DFT results

- ordered WS1.5Se0.5 (space group Cm, #8), ε_biax = +2.4% in the (100) plane: r²SCAN+D3(BJ) computed band gap 0.72 eV
- AgAs2CuGa4Te4 (space group C222, #21), at p = 8 GPa: HSEsol computed smallest direct gap 1.202 eV
- Co4SiV3 (space group Pmmm, #47): SOGGA (remark: doubtful: it includes the strain energy of another functional's geometry) formation energy -0.27 eV/atom
- AlNb2Pt4Ti (space group R-3m, #166): PET-OMat-S (machine-learned potential) (remark: doubtful: the cell is unstable against strain in DFT) elastic constant C11 268.8 GPa, elastic constant C12 199.6 GPa, elastic constant C13 109.7 GPa, elastic constant C33 317.0 GPa, elastic constant C44 20.69 GPa
- CoRu7 (space group Fm-3m, #225), ε_biax = -0.8% in the (001) plane: r2SCAN volume 13.0 Å³/atom
- SrCu2GeSe4 (space group P3221): MS0 (remark: doubtful: the cell isn't fully relaxed) electron effective mass 0.10 m_e
- Fe2MnPdPt2 (space group P4mm, #99), keeping the MnFe2PdNi2 lattice: PBEsol magnetic moment 1.35 μB/atom
- Hf2OZr (space group Cc, #9): HSE06 computed band gap 0.00 eV
- HfNi2Si (space group Pmma, #51): MACE-MPA-0 (machine-learned potential) (remark: without LO-TO splitting) highest zone-center phonon 560 cm-1
- Ru5Si4Zr (space group P4/mmm, #123), applied [001]–[100] shear of +3.38%: mBEEF computed band gap 0.00 eV
- Hf3MnPd12 (space group P4/mmm), +1.5% shear strain between [001] and [110]: HISS computed band gap 0.00 eV
- C11H17NO3 (space group P1, #1), +1.5% uniaxial strain parallel to [001]: DD-r²SCANH computed smallest direct gap 7.801 eV
- CaBi2S4 (space group I422): MS2 hole mass (harmonic mean over directions) 0.769 m_e
- ClNOY2 (space group P3m1, #156): r2SCAN shear modulus (Hill average) 38.71 GPa, Young's modulus (Hill average) 100.8 GPa, elastic constant C11 174.3 GPa, elastic constant C12 95.83 GPa, elastic constant C13 38.51 GPa
- BiNS2F6 (space group Cmmm): evGW0@r²SCAN computed band gap 5.61 eV
- CdIn2S4 (space group Fd-3m, #227): PBEsol formation energy -0.63 eV/atom